Compound  Space group  Method  Remark  ΔE$_{mix}$ vs. I$\bar{4}$m2 Cd$_{3}$Se$_{2}$Te and I$\bar{4}$m2 Cd$_{3}$Se$_{2}$S [meV/atom]
Cd$_{6}$Se$_{4}$TeS  C222  DFT (LDA)  doubtful: it includes the strain energy of another functional's geometry  1.649